Simulation summary

At the optB88-vdW level, hexagonal Sc2TiZn6 [P6/mmm, hexagonal] shows a density of states within about 0.2 eV of the Fermi energy of 0.719 states/eV per atom, a spin polarization ratio near the Fermi energy of -11.17 % and a largest atomic spin magnetic moment of 0.598 μB. At the PBEsol level, the (110) surface of tetragonal Fe2Mn5Ni3 [P4/mmm, tetragonal] (8.0 Å thick film) (remark: doubtful) shows a density of states within about 0.2 eV of the Fermi energy of 0.879 states/eV per atom, a spin polarization ratio near the Fermi energy of 9.80 % and a largest atomic spin magnetic moment of 3.692 μB. At the PBEsol level, a thin film exposing the (11-20) face of PdSe2 (about 8 Å thick, with molybdenum in place of the outermost palladium) shows a density of states within about 0.2 eV of the Fermi energy of 0.699 states/eV per atom. At the HSE06 level, VNi2Zn [P4/mmm] shows a density of states within about 0.2 eV of the Fermi energy of 0.379 states/eV per atom and a mean carrier speed at the Fermi energy of 5.310 10⁵ m/s. At the LDA level, the (110) surface of tetragonal Al4MnRu5 [P4/mmm, tetragonal] (4.2 Å thick film) shows a density of states within about 0.2 eV of the Fermi energy of 1.368 states/eV per atom, a spin polarization ratio near the Fermi energy of -0.35 % and a largest atomic spin magnetic moment of 2.621 μB. At the r2SCAN level, the (11-20) surface of hexagonal AsPSc2 [P6_3/mmc, hexagonal] (9.4 Å thick film) shows a density of states within about 0.2 eV of the Fermi energy of 0.208 states/eV per atom. According to r2SCAN, a thin film exposing the (100) face of CuRh2W (~8 Å slab cut parallel to {110} of the tetragonal parent structure, with Ag occupying the outermost Cu sites) has a density of states within about 0.2 eV of the Fermi energy of 0.961 states/eV per atom. At the r2SCAN level, the (11-20) surface of trigonal Al2C [P-3m1, trigonal] (7.7 Å thick film) shows a density of states within about 0.2 eV of the Fermi energy of 0.177 states/eV per atom. According to HSE12s+SOC, the (110) surface of tetragonal AuCa2Sr [P4mm, tetragonal] (8.0 Å thick film) has a density of states within about 0.2 eV of the Fermi energy of 0.742 states/eV per atom. At the v2-sregTM level, the (0001) surface of rhombohedral TiW3 [R-3m, rhombohedral] (5.5 Å thick film) shows a density of states within about 0.2 eV of the Fermi energy of 1.153 states/eV per atom. At the HSEsol level, the (11-20) surface of rhombohedral CoGe2PdSi2 [R3m, rhombohedral] (4.0 Å thick film) shows a density of states within about 0.2 eV of the Fermi energy of 0.258 states/eV per atom. At the HSE06 level, the (001) surface of monoclinic NbRh [P2/m, monoclinic] (18.0 Å thick film) shows a density of states within about 0.2 eV of the Fermi energy of 0.748 states/eV per atom.